Within rev-vdW-DF2//r2SCAN+rVV10, the reaction Hf(NMe2)4 → HfC8H24N4(H)* (in which the surface's O-H bond parts, with what it took from the surface in brackets; Hf(NMe2)4 = tetrakis(dimethylamido)hafnium) at a full inhibitor layer of butyl(dimethylamino)dimethylsilane (bound by SiMe2(nBu)(NMe2) + H* → SiC6H15* + C2H7N; 2.5 per nm²), less one molecule per cell, on a-HfO2 with a surface OH coverage of 6.7 per nm² (A = 1.19 nm² per cell) (remark: not checked against measurements; one patch of a glass that a learned potential made) is found to have an apparent barrier (transition state vs. separated reactants) of -0.29 eV, a ΔE‡ (from the adsorbed state) of 0.12 eV and a reaction energy before product desorption, relative to the separated reactants of -1.34 eV.
The reaction C8H18O3P* + H2O → OctPO3H2 + OH* at a full inhibitor layer of octylphosphonic acid (bound by OctPO3H2 → PC8H18O3* + ½ H2; 5.4 per nm²) on clean Cu(111) (A = 1.48 nm² per cell) was studied in RPBE//r2SCAN+rVV10 (remark: r2SCAN+rVV10 missed its lab check on layers' densities and losses; a higher saddle may lie on the way; an unconfirmed saddle; other bonds change too), where its apparent barrier (transition state vs. separated reactants) equals 1.30 eV.
Within optB88-vdW//r2SCAN+rVV10, the reaction [C4H9S]* + InMe3 → Me* + [C4H9S]InMe2 (InMe3 = trimethylindium) at a full inhibitor layer of butanethiol (bound by BuSH → C4H9S* + ½ H2; 5.6 per nm²) on bare TiN(100) (1.78 nm² cell) (remark: not checked against measurements; from a constrained structure, not a true saddle; the constraint may raise the top; the reference layer relaxed to a lower form) is found to have an apparent barrier (transition state vs. separated reactants) of 1.64 eV.
Within rev-vdW-DF2//r2SCAN+rVV10, the reaction [C4H11O3Si]* + HfCl4 → Cl* + [C4H11O3Si]HfCl3* at a full inhibitor layer of butyltrihydroxysilane (bound by Si(nBu)(OH)3 → SiC4H11O3* + ½ H2; 5.1 per nm²), less one molecule per cell, on bare Ru(0001) (1.57 nm² cell) (remark: not checked against measurements; a higher saddle may lie on the way; the reference layer relaxed to a lower form; the top may be a constrained point on the way into the layer) is found to have an apparent barrier (transition state vs. separated reactants) of 0.43 eV.
Within optB88-vdW//r2SCAN+rVV10, the reaction HfCl4 → HfCl3* + Cl* at a full inhibitor layer of butylphosphonic acid (bound by BuPO3H2 → PC4H10O3* + ½ H2; 4.8 per nm²), less one molecule per cell, on clean Pt(111) (A = 1.67 nm² per cell) (remark: not checked against measurements; an unconfirmed saddle; the reference layer relaxed to a lower form) is found to have an apparent barrier (transition state vs. separated reactants) of -1.39 eV, a ΔE‡ (from the adsorbed state) of 0.95 eV and a transition-state energy difference between the inhibited and uninhibited surfaces (inhibited − uninhibited, each at its best site) of -0.17 eV.
Within HSE06-D3(BJ)//r2SCAN+rVV10, the reaction O-[C3H9Si]* + GaMe3 → O-GaMe2* + [C3H9Si]Me (GaMe3 = trimethylgallium) at a full inhibitor layer of (dimethylamino)trimethylsilane (bound by SiMe3(NMe2) + H* → SiC3H9* + C2H7N; 2.8 per nm²), less one molecule per cell, on a-SiO2 with a surface OH coverage of 4.1 per nm² (A = 1.45 nm² per cell) (remark: not checked against measurements; one patch of a glass that a learned potential made; the slab has a lower form) is found to have an apparent barrier (transition state vs. separated reactants) of 1.72 eV and a ΔE‡ (from the adsorbed state) of 2.35 eV.
Within optB88-vdW//r2SCAN+rVV10, the reaction Ru(PhEt)* + H2 → RuH(PhEt)* + H* (with that H on an atom that held the fragment) on amorphous MoO3 with 4.1 OH per nm² (a model of molybdenum's native oxide), carrying the product of Ru(PhEt)(Et-chd) → Ru(PhEt)* + Et-chd (1.46 nm² cell) (remark: not checked against measurements; a lower path may exist; from a constrained structure, not a true saddle; one patch of a glass that a learned potential made; the precursor's own reaction is doubtful) is found to have an apparent barrier (transition state vs. separated reactants) of 0.92 eV.
Within optB88-vdW//r2SCAN+rVV10, the reaction O-H* + AlMe2(OiPr) → O-AlMe2* + iPrOH (AlMe2(OiPr) = isopropoxodimethylaluminium) at a full inhibitor layer of aniline (bound by aniline + OH* → C6H6N* + H2O; 4.5 per nm²), less one molecule per cell, on a-Al2O3 with a surface OH coverage of 7.2 per nm² (A = 1.11 nm² per cell) (remark: not checked against measurements; one patch of a glass that a learned potential made; the slab has a lower form; the top may be a constrained point on the way into the layer) is found to have an apparent barrier (transition state vs. separated reactants) of 0.07 eV and a transition-state energy difference between the inhibited and uninhibited surfaces (inhibited − uninhibited, each at its best site) of 2.47 eV.
Within optB88-vdW//r2SCAN+rVV10, the reaction C11H19O2* + H2O → Hthd + OH* at a full inhibitor layer of 2,2,6,6-tetramethyl-3,5-heptanedione (enol) (bound by Hthd + NH2* → C11H19O2* + NH3; 1.7 per nm²) on a-Si3N4 slab terminated by NH2 (4.3 nm⁻²) and NH (4.3 nm⁻²) (A = 1.16 nm² per cell) (remark: r2SCAN+rVV10 missed its lab check on layers' densities and losses; its edge-sharing tetrahedra may be unusually reactive; one patch of a glass that a learned potential made; the slab has a lower form) is found to have an apparent barrier (transition state vs. separated reactants) of 0.59 eV and an energy of the separated products relative to the separated reactants of 0.46 eV.
The reaction MoO2Cl2 → MoOCl2* + O* at a full inhibitor layer of (dimethylamino)trimethylsilane (bound by SiMe3(NMe2) → SiC5H14N* + ½ H2; 2.0 per nm²) on clean Rh(111) (A = 0.99 nm² per cell) was studied in optB88-vdW//r2SCAN+rVV10 (remark: not checked against measurements; its electronic state is in doubt; r2SCAN+rVV10's magnetism here may be an artefact; the inhibitors move aside, over an unknown barrier), where its apparent barrier (transition state vs. separated reactants) equals -0.42 eV, its ΔE‡ (from the adsorbed state) equals 1.30 eV, its transition-state energy difference between the inhibited and uninhibited surfaces (inhibited − uninhibited, each at its best site) equals 0.62 eV and its reaction energy before product desorption, relative to the separated reactants equals -1.29 eV.
Within rev-vdW-DF2//r2SCAN+rVV10, the reaction Hf(NEtMe)4 → C12H31HfN4* + H* (by C-H scission; Hf(NEtMe)4 = tetrakis(ethylmethylamido)hafnium) on pristine W-terminated WC(0001) surface (A = 0.88 nm² per cell) (remark: r2SCAN+rVV10 missed its lab check on barriers; crowded by its periodic images) is found to have an apparent barrier (transition state vs. separated reactants) of -3.16 eV.
Within rev-vdW-DF2//r2SCAN+rVV10, the reaction Ta(NMe2)5 → Ta(NMe2)4* + NMe2* (Ta(NMe2)5 = pentakis(dimethylamido)tantalum) at a full inhibitor layer of aniline (bound by aniline → C6H6N* + ½ H2; 2.7 per nm²), less one molecule per cell, on bare W(110) (1.48 nm² cell) (remark: not checked against measurements) is found to have an apparent barrier (transition state vs. separated reactants) of 0.98 eV, a ΔE‡ (from the adsorbed state) of 1.92 eV and a transition-state energy difference between the inhibited and uninhibited surfaces (inhibited − uninhibited, each at its best site) of 3.02 eV.
Within r2SCAN+rVV10, the reaction Ru(tmm)(CO)3 → Ru(tmm)(CO)2* + CO (Ru(tmm)(CO)3 = tricarbonyl(trimethylenemethane)ruthenium) at a full inhibitor layer of butanethiol (bound by BuSH + NH2* → C4H9S* + NH3; 3.4 per nm²), less one molecule per cell, on Si(100)(2×1) saturated with one NH2/H pair per dimer (all NH2 on one side of the row) (A = 1.18 nm² per cell) (remark: not checked against measurements; an unconfirmed saddle) is found to have an apparent barrier (transition state vs. separated reactants) of 1.33 eV, a ΔE‡ (from the adsorbed state) of 1.93 eV and a transition-state energy difference between the inhibited and uninhibited surfaces (inhibited − uninhibited, each at its best site) of 0.12 eV.
Within optB88-vdW//r2SCAN+rVV10, the reaction MoO2Cl2 → MoOCl2* + O* on Mo(110), with half a layer of O in threefold hollows (2×1) (1.12 nm² cell) (remark: r2SCAN+rVV10 missed its lab check on barriers; a higher saddle may lie on the way) is found to have an apparent barrier (transition state vs. separated reactants) of -1.88 eV.
The reaction [C2H5O]* + Hf(NMe2)4 → NMe2* + [C2H5O]Hf(NMe2)3 (Hf(NMe2)4 = tetrakis(dimethylamido)hafnium) at a full inhibitor layer of ethanol (bound by EtOH → C2H5O* + H*; 5.1 per nm²), less one molecule per cell, on bare C54-TiSi2(001) slab (A = 1.57 nm² per cell) was studied in r2SCAN+rVV10 (remark: not checked against measurements; a lower path may exist; from a constrained structure, not a true saddle; the slab has a lower form), where its apparent barrier (transition state vs. separated reactants) equals 0.95 eV and its ΔE‡ (from the adsorbed state) equals 1.78 eV.
The reaction O-[C3H9Si]* + Hf(NMe2)4 → O-Hf(NMe2)3* + [C3H9Si]NMe2 (Hf(NMe2)4 = tetrakis(dimethylamido)hafnium) at a full inhibitor layer of (dimethylamino)trimethylsilane (bound by SiMe3(NMe2) + H* → SiC3H9* + C2H7N; 3.3 per nm²) on Si-OH/Ge-H-terminated Si0.5Ge0.5(100), every dimer having OH on its Si and H on its Ge, on alternate sides of the row (A = 1.22 nm² per cell) was studied in HSE06-D3(BJ)//r2SCAN+rVV10 (remark: not checked against measurements; from a constrained structure, not a true saddle; one random arrangement of the alloy), where its apparent barrier (transition state vs. separated reactants) equals 2.69 eV and its ΔE‡ (from the adsorbed state) equals 3.31 eV.